| Crystal | System | Theory | Remark | Site-projected s spin magnetisation (PAW sphere) [electrons] | p-electron spin moment of the atom within its PAW sphere [electrons] |
|---|---|---|---|---|---|
| amorphous-phase InGaZnO<sub>4</sub> | O atom (neighbours Zn at 2.05 Å (which has 4 O), In at 2.14 Å (5 O), In at 2.17 Å (6 O), In at 2.43 Å (5 O); 2.58 Å from the defect) at an O vacancy (charge +1; the missing O was bonded to 1 In, 1 Ga and 1 Zn; nearest metals In at 1.9 Å, Zn at 2.1 Å, Ga at 2.3 Å, In at 3.0 Å and In at 3.4 Å) | HSE06 on r2SCAN geometries | a learned potential made the glass; it may ionize in a larger cell; this form is never the stable one in HSE06 | 0.007 | 0.048 |